Crystal & Space group & Theory & Result \\
\hline
Al₃AuK₂Te₆ & C2/c & r2SCANh & total magnetic moment per atom 0.0 μB per atom \\
AlIr₂Ti & I4/mmm & Meep, on r2SCAN & wire grid polarizer contrast ratio at 365 nm 52.8 dB; transmission of the wire grid at 365 nm 57 % \\
La₃Pd₄Y₅ & P4/mmm & r²SCAN & maximum zone-center phonon frequency without the nonanalytic correction 181 1/cm; lowest optical phonon frequency 25 1/cm; ν(La) for oscillation in unison with its own images 52 1/cm \\
LiNi3O4 & Pm-3m & r2SCAN+U & compression modulus 197 GPa \\